Computed values

Crystal	Case	Theory	Remark	Result
free sheet of graphene	one impact of a neutral 25 eV Ar atom, incident along the normal, aimed at a point 0.1 Å from the highest C atom, on a line that passes 0.10 Å from C at the top and 1.36 Å from C at the top, slab at 0 K, depths below the host's highest atom, negative above it	r2SCAN molecular dynamics	one trajectory, not a mean	depth coordinate of the projectile at time 1.2 fs -3.42 Å; depth coordinate of the projectile at time 7.1 fs -2.77 Å; depth coordinate of the projectile at time 13.1 fs -2.12 Å; depth coordinate of the projectile at time 19.8 fs -1.49 Å; depth coordinate of the projectile at time 23.1 fs -1.24 Å; depth coordinate of the projectile at time 33.3 fs -0.82 Å
hydroxylated m-HfO₂(1̄11) (2.3 terminal OH and 2.3 μ-OH per nm²)	band of the Hf-O stretch of OH bonded to Hf (one mode per cell) at the reacting site after the step O-H* + O-Hf(OH)3* → (O)2Hf(OH)2* + H2O (earlier: HfCl4 binds at O-H and loses Cl as HCl, then H2O replaces the grafted group's Cl with OH, releasing HCl (three times)), A_cell = 1.3 nm²	rev-vdW-DF2	such values missed their lab check in r2SCAN+rVV10; the product may have lower forms	wave number (harmonic) 667 1/cm
dissociation of adsorbed CH₃OH into adsorbed CH₃O and H on Ir(211) with 1.6 preadsorbed Cp ligands per nm²	lateral cell area: 1.82 nm²	rev-vdW-DF2	this method missed its lab check on clean surfaces' barriers; the clean surface's cell may differ in width	ΔETS relative to the clean surface (gas-phase reference for both) 0.07 eV
zinc blende SiC	manganese substitutional on silicon, 3C polytype, charge +1, spin 1, about Td symmetry, nucleus: C with 4 Si at 1.88 to 1.89 Å, 4.75 Å from the atom with the most spin, mean of 12 alike	DD-PBE0 on HSE06 geometries	may be spin-contaminated	carbon-13 contact hyperfine coupling -0.09 MHz; dipolar part of the ¹³C hyperfine interaction, (A∥ − A_iso)/2 -0.29 MHz; Voronoi spin population of the atom -0.008 electrons